DFT results

[r²SCAN+rVV10] tetragonal ZrO2 (P42/nmc) doped with nitrogen on 6.25% of the anion sites, charge-balanced by oxygen vacancies on 3.12% of the O sites, Zr32O58N4 supercell, zero stress: ECN of Zr = 6.8, d_mean(Zr), bond length = 2.165 Å, ECN of O = 3.5, d_mean(O), bond length = 2.164 Å, ECN of N = 3.9, d_mean(N), bond length = 2.174 Å